[r2SCAN+rVV10] AlHMe2 adsorbed on bare Mo(110), coverage 0.89 × 10¹⁴ cm⁻², molecular state (remark: partly dissociated, with a bond stretched by over 18%; at best metastable, as a reacted form is lower in r2SCAN+rVV10): shortest interfacial Al-Mo bond, adsorbate Al to substrate Mo = 2.66 Å, shortest interfacial C-Mo bond, adsorbate C to substrate Mo = 2.33 Å, shortest interfacial H-Mo bond, adsorbate H to substrate Mo = 1.82 Å, largest change in Al-C bond length on adsorption = 0.472 Å, largest change in Al-H bond length on adsorption = 0.230 Å, largest change in C-H bond length on adsorption = 0.048 Å